DFT results

1. bare C54-TiSi2(001), reaction [C4H7O]* + Hf(NMe2)4 → NMe2* + [C4H7O]Hf(NMe2)3* (Hf(NMe2)4 = tetrakis(dimethylamido)hafnium) at a full inhibitor layer of butanal (bound by butanal → C4H7O* + H*; 3.8 per nm²), 1.57 nm² cell: r2SCAN+rVV10 (remark: not checked against measurements; other bonds change too; the slab has a lower form) reaction energy with the products still adsorbed, referenced to the separated reactants -0.07 eV